monoclinic HfO2 in P21/c, Mn on Hf's site, charge 0, spin 3/2, about C1 symmetry, nucleus: Mn with 6 O at 1.84 to 2.16 Å, part of the defect and with the most spin | HSE (remark: not checked against measurements; the sign means little, as η is near 1) | nuclear quadrupole coupling constant of ⁵⁵Mn 14.2 MHz | asymmetry of the EFG tensor 0.94
InGaZnO$_{4}$ (IGZO) in P2/m, Mn dopant on a Ga site, Ga and Zn ordered in rows, charge 0, spin 2, about Cs symmetry, nucleus: Mn with 5 O at 1.90 to 1.97 Å, part of the defect and with the most spin | PBEsol on HSE06 geometries (remark: not checked against measurements) | nuclear quadrupole coupling constant of ⁵⁵Mn 44.5 MHz